First-principles data

crystal & symmetry & expt. & functional & result \\
\hline
Cs$_6$Ni$_3$As$_2$P$_4$ & Cmcm, orthorhombic & - & DD-RSH-CAM with spin-orbit coupling & calculated DD-RSH-CAM minimum direct gap minus fundamental gap 0.21 eV \\
AlN & Fm-3m & bulk modulus = 221 GPa (rock-salt, high-pressure phase, zero-pressure value, energy-dispersive XRD) & r²SCAN+rVV10 & K$_0$ 279 GPa \\
K$_2$CaSiS$_4$ & Pc, monoclinic & - & HSE06 & formation energy -1.40 eV atom⁻¹ \\
Be$_2$Si$_5$N$_8$ (001) surface & P$\bar{4}$2m, tetragonal & - & r²SCAN & surface energy per unit area 2.83 J/m2 \\